Simulation summary

At the DFT-r2SCAN level, Si substituting for Cu at the Σ5 (210)[001] symmetric tilt grain boundary in fcc Cu (one Si atom per 0.14 nm² of boundary, pulled along its normal at 0 K with the lateral lattice held, 30-site bicrystal 3.6 Å across at its narrowest with boundaries 12 Å apart, strain counted from the clean bicrystal's length, tension positive) shows a normal stress at 0% strain of -0.9 GPa, a normal stress at 3% strain of 5.1 GPa, a normal stress at 6% strain of 10.1 GPa, a normal stress at 9% strain of 14.1 GPa, a normal stress at 12% strain of 16.5 GPa and a normal stress at 13.5% strain of 17.2 GPa.
According to DFT-r2SCAN, Zr substituting for Al at the Σ5 (210)[001] symmetric tilt grain boundary in CsCl-type NiAl (one Zr atom per 0.37 nm² of boundary, pulled along its normal at 0 K with the lateral lattice held, 88-site bicrystal 5.7 Å across at its narrowest with boundaries 14 Å apart, strain counted from the clean bicrystal's length, tension positive) (remark: not fully relaxed) has a normal stress at 15% strain of 12.3 GPa and a normal stress at 21% strain of 12.0 GPa.